compound  method  result
La electrode on GaAs(110) with a spacer of AlP 2 planes thick  PBEsol  work of separation W_sep 2.14 J m-2
B-type CoSi2 contact to 2.5 × 10²⁰ cm⁻³ doped Si with 1/3 monolayer of B in atomic plane 2  Ours   (PBE)  work of separation W_sep 2.65 J m-2; EF depth into the slab bands 0.071 eV; log10 of the p-type specific contact resistivity -9.16 Ω cm²
NbN gate on 1.8-nm-thick HfO2 and 1-nm-thick SiO2 with 1 lanthanum atom(s) in the capping plane, 3 nitrogen atom(s) in the oxygen plane and 2 vacant site(s) in the second plane  PBEsol  work of separation W_sep 6.51 J m-2
TiC electrode on HfO2/SiO2 (2.2 nm/0.4 nm) with 1 cap-plane La, 3 oxygen-plane and 4 contact-plane vacancies, and the second plane containing both 1 N and 2 O  PBEsol  work of separation W_sep 8.41 J m-2
NiSi2 on Si, type A, 1/3 B in plane 1, doped to 2.5 × 10²⁰ cm⁻³  PBEsol  work of separation W_sep 2.62 J m-2; EF depth into the slab bands 0.061 eV
Au Σ5(310) grain boundary co-doped with Si and Y  Ours   (PBE)  work of separation W_sep 1.51 J m-2; grain-boundary segregation energy E_seg -0.709 eV per solute; GB expansion 1.48 Å
Pt on H on InP(110)  PBEsol  work of separation W_sep 2.43 J m-2
TiN on 1.8 nm HfO2 and 0.7 nm SiO2, cap plane with 3 Zr, oxygen plane with 3 vacant, contact plane with 4 vacant  PBE  work of separation W_sep 7.85 J m-2
Σ5(310) grain boundary in copper with segregated sulfur  Ours   (PBE)  work of separation W_sep 1.64 J m-2; grain-boundary segregation energy E_seg -1.17 eV per solute; ΔE_seg of the most weakly bound solute -1.17 eV; GB expansion 0.921 Å
TaC on 2.75 nm HfO2 and 0.5 nm SiO2, oxygen plane with 3 N, contact plane with 1 Nb and 3 Ru  PBEsol rigid separation  work of separation W_sep 5.88 J m-2
Zr3Si5/Si junction with Sc-first stacking and 1/3 of plane 2 occupied by Al at a doping level of 3 × 10²⁰/cm³  PBEsol  work of separation W_sep 2.73 J m-2
Cu Σ5(210) grain boundary co-doped with N and Nb  Ours   (PBE)  work of separation W_sep 2.14 J m-2; grain-boundary segregation energy E_seg -1.84 eV per solute; GB expansion 1.06 Å
Σ7(21-30) grain boundary in ruthenium with segregated copper  Ours   (PBE)  work of separation W_sep 4.54 J m-2; grain boundary embrittling potency 0.819 eV per solute; ΔE_seg of the most weakly bound solute -0.789 eV; GB expansion 0.596 Å
1.4 nm HfO2 film on 0.7 nm SiO2 with a top electrode of WC and 3 N in the oxygen atomic layer  PBEsol  work of separation W_sep 7.09 J m-2
Cu Σ5(210) grain boundary co-doped with B and Nb  Ours   (PBE)  work of separation W_sep 3.09 J m-2; grain-boundary segregation energy E_seg -1.60 eV per solute; grain boundary embrittling potency -0.718 eV per solute
HfN on 1.8 nm HfO2 and 0.7 nm SiO2, cap plane with 1 Zr, oxygen plane with 3 vacant, contact plane with 4 vacant  PBE  work of separation W_sep 8.01 J m-2
Sc3Si5 on Si, 1/3 Al in plane 1, doped to 3 × 10²⁰ cm⁻³  PBE  work of separation W_sep 2.60 J m-2
Y3Si5/Si junction with Sc-first stacking and 1/3 of plane 1 occupied by Sn at a doping level of 2.5 × 10²⁰/cm³  PBEsol  work of separation W_sep 2.68 J m-2
MoC on 1.8 nm HfO2 and 0.4 nm SiO2, cap plane with 1 La, oxygen plane with 3 N  PBE  work of separation W_sep 6.81 J m-2
Lu3Si5 on Si, doped to 2 × 10²⁰ cm⁻³  PBE  work of separation W_sep 2.56 J m-2
ZrN electrode on 2.3-nm-thick HfO2 and 0.7-nm-thick SiO2 with 2 aluminum atom(s) in the capping plane, 3 oxygen-plane and 4 contact-plane sites unoccupied, and 2 oxygen atom(s) in the second plane  PBEsol  work of separation W_sep 6.72 J m-2